{"formula": "PdGeS", "sg": "Pca21", "xc": "DFT (r2SCAN)", "electron DOS mass m_de [m₀]": 0.43, "effective DOS N_c (T = 300 K) [cm⁻³]": 7.1e+18, "CB1–CB2 separation [eV]": 0.54, "hole eff. mass [m₀]": 0.43, "valence-band density-of-states effective mass [m₀]": 1.2, "effective density of states for holes at room temperature [cm⁻³]": 3.5e+19}
{"formula": "MoPb2NaF8", "sg": "P2/m", "xc": "r2SCAN+U", "electron DOS mass m_de [m₀]": 0.98, "effective DOS N_c (T = 300 K) [cm⁻³]": 2.4e+19, "separation between the lowest conduction band and the next one of the same spin [eV]": 0.55, "hole eff. mass [m₀]": 3.5, "valence-band density-of-states effective mass [m₀]": 4.7, "effective density of states for holes at room temperature [cm⁻³]": 2.6e+20}